First-principles data

Crystal  Symmetry  System  Functional  Remark  Result
clean (0001) face of Al2O3 in the alpha phase  -  W atom (bonded to 6 C) of intact adsorbed W(CO)6, surface concentration Γ = 0.73 nm⁻²  r²SCAN ΔSCF on r²SCAN+rVV10 geometries  its lab check passed, but had no case like this; its calibration, in a metal, may not carry over; less sure, as electrons probably drifted into a level that the hole pulls down; less sure for a transition metal in a compound  W 4f7/2 XPS binding energy referred to the vacuum level of the surface before adsorption and calibrated to a single measured peak 39.00 eV
monoclinic hafnia  -  silicon at the hafnium position complexed with a hafnium-site vacancy (Si(Hf)–V(Hf)), charge -3, spin 1/2, about C1 symmetry, nucleus: Hf with 7 O at 2.02 to 2.26 Å, 3.65 Å from the atom with the most spin  HSE06  the isotropic part lacks core polarization  isotropic hyperfine coupling constant of ¹⁷⁷Hf -1.74 MHz; b(¹⁷⁷Hf) in A∥ = a + 2b 0.08 MHz
β-Si3N4(0001) (6.0 NH2/nm², 6.0 NH/nm²)  -  Hf atom (in C6H18HfN3; bonded to 3 N, and to 2 N of the surface) of the adsorbed product of the step N-H* + HfCp(NMe2)3 → N-Hf(NMe2)3* + CpH, surface concentration Γ = 0.67 nm⁻²  r²SCAN on r²SCAN+rVV10 geometries  the product may have lower forms  Bader atomic charge q(Hf) in the electronic ground state 2.40 e; q_Bader(Hf) with the core hole (hole charge included) 2.39 e; screening electrons gained by the adsorbate with the core hole (Bader count, which overstates charge transfer) 0.33
cubic nickel monoaluminide  Pm-3m  rhodium at the aluminum position (Rh(Al))  r2SCAN  -  Bader charge on Rh -1.00 e; Rh magnetic moment 0.0 Bohr magnetons; relaxation volume 1.4 Å3; minimum Rh-Ni distance 2.58 Å; minimum Rh-Al distance 2.77 Å
scission of CH2CCHC(CH2)OH* into CH2CCHC(CH2)O* and H* on the (011) face of PtSi terminated by Si (axes b < a < c)  -  -  rev-vdW-DF2  the barrier may be too low, as DFT didn't follow the whole path  breaking O-H bond distance at the TS 1.54 Å; imaginary frequency of the transition state (magnitude, rigid slab) 241 cm^-1; net Bader charge of the adsorbate at the transition state -1.70 e; zero-point vibrational energy correction to the forward reaction barrier -0.16 eV
InGaZnO4 (amorphous, quench rate = 3 K/ps)  -  O atom (bonded to 3 In; 3.20 Å from the defect) at an O vacancy (charge 0; the missing O was bonded to 1 In and 2 Ga; nearest metals Ga at 1.5 Å, Ga at 1.7 Å, In at 2.4 Å, In at 3.2 Å and Ga at 3.6 Å)  HSE06 on r²SCAN geometries  such values missed their lab check; a learned potential made the glass  ¹⁷O quadrupole coupling C_Q (eQV_zz/h) 4.91 MHz
bare W(110) vs. a-SiO2 (4.1 OH/nm²)  -  initial uptake of (cyclopentadienyl)trimethoxohafnium after the inhibitor acetic acid (100 Pa; a full layer wherever it stays), gas-phase precursor at a pressure of 10 Pa  transition-state theory on optB88-vdW//r²SCAN+rVV10 (no better than guessing on published processes)  r2SCAN+rVV10 missed its lab check on sticking probabilities; first steps on ideal surfaces, not a film's selectivity; one patch of a glass that a learned potential made; the slab has a lower form; this approach missed its lab check on selectivity; uptake on SiO2 may be too low; uptake on W(110) is rough  lg of the substrate-to-substrate uptake rate ratio, W(110) divided by SiO2, T = 150 °C -31.6
carbon-doped oxide (SiCOH) with one CH3 per Si (amorphous Si22C22O33H66 model)  -  reaction Si-O + NH3 → Si-NH2 + H-O of one molecule with one Si-O bond, at one 1.65 Å bond selected for low transition-state and product energies, attacked Si coordinated by 3 O and 1 C, leaving O by 2 Si, Si–O–Si angle 128°  PBE0-D3(BJ) on r²SCAN+rVV10 geometries  the glass is a bond-switching model  calculated E_LUMO − E_HOMO at Γ for the starting cell without the molecule 7.60 eV; calculated zone-center band gap of the supercell with the intact molecule next to the reaction site 7.08 eV; calculated Γ-point band gap of the cell at the transition state 7.00 eV; calculated Γ-point electronic gap of the cell in the reaction's final state 7.50 eV
tetragonal SrPtGe3  I4mm  DFT-r2SCAN optimised crystal structure  PBEsol + Boltzmann transport with a constant mean free path  not checked against measurements  orbital contribution to the transverse MR ratio (3-axis avg., B·λ = 100 T·nm) 1.7 %; orbital contribution to the transverse MR ratio (3-axis avg., B·λ = 1000 T·nm) 40 %; relative resistivity change from orbital motion in a longitudinal magnetic field, averaged over three axes at Bℓ = 100 T nm 0.70 %; relative resistivity change from orbital motion in a longitudinal magnetic field, averaged over three axes at Bℓ = 1000 T nm 14 %
amorphous In-Zn oxide (In:Zn = 1:3)  -  In atom (neighbours O at 2.06, 2.20, 2.20, 2.22 and 2.24 Å; nearest metal Zn at 3.39 Å; 5.4 Å from the defect) at an O vacancy (charge +1; the missing O was bonded to 1 In and 3 Zn; nearest metals In at 1.9 Å, Zn at 2.2 Å, Zn at 2.5 Å, Zn at 2.5 Å and In at 3.3 Å)  LAK on r²SCAN geometries  a learned potential made the glass; it may ionize in a larger cell; this form is never the stable one in HSE06  s-projected atomic spin population (PAW sphere) 0.003 electrons; p-orbital spin population in the atom's PAW sphere 0.000 electrons; d-projected spin population within the atomic PAW sphere 0.000 electrons
4H-silicon carbide  P63mc  phosphorus at the carbon position complexed with a carbon interstitial (P(C)–C(i)), 4H polytype, charge +1, C1 symmetry, local vibrational mode: the highest of 2, mainly a stretch of C-C  r2SCAN  -  ν_harm 1204 cm^-1; harmonic wavenumber ν̃ with the defect's carbon-12 atom replaced by carbon-13 1179 cm^-1; harmonic wavenumber for ¹²C → ¹³C substitution at a site 1.48 Å from the C atom of the defect 1187 cm^-1
single Ru adatom on Ru(0001) with 1.5% in-plane biaxial compression  -  -  PBEsol  the same calculation in r2SCAN+rVV10 missed its lab check on metal adatoms; functionals disagree on its spin  adatom binding energy relative to the free atom (negative = bound) -6.115 eV
B3 aluminum arsenide  -  zinc interstitial (Zn(i))  G0W0@r²SCAN + r²SCAN relaxation energies  a lower state may be missing; not converged with the cell's size; not checked against measurements  (2+/0) charge transition level above the VBM 1.45 eV
layered hexagonal AlN co-doped with 16.7 cat% Zn and 16.7 cat% Hf, held flat  -  zero external stress, random alloy modelled by one Al32Zn8Hf8N48 SQS  r²SCAN+rVV10  -  effective number of nearest neighbors of N 4.4; mean bond length around N 1.991 Å
non-crystalline In–Ga–Zn oxide with [In]:[Ga]:[Zn] = 1:2:1  -  O atom (bonded to 2 Ga and 1 Zn; 2.87 Å from the defect) at an O vacancy holding one H (charge +1; as H on metal; the missing O was bonded to 3 Ga; nearest metals Ga at 1.9 Å, Ga at 2.3 Å, Ga at 2.3 Å, Zn at 2.5 Å and Ga at 3.4 Å)  HSE06 on r²SCAN geometries  such values missed their lab check; a learned potential made the glass  ¹⁷O quadrupole coupling C_Q (eQV_zz/h) 4.79 MHz
decomposition of surface-bound SiCl3 to surface-bound SiCl2 and chlorine adatom on Mo(110)  -  -  harmonic transition-state theory on rev-vdW-DF2  this method missed its lab check on barriers; the saddle is mainly another motion than the bond's breaking  log10(k1/s⁻¹), forward step, T = 200 °C 12.1; log10(k1/s⁻¹), forward step, T = 300 °C 12.1; log10(k1/s⁻¹), forward step, T = 400 °C 12.2; 300 °C reverse rate constant per site at unit coverages, log10(k/s⁻¹) 4.0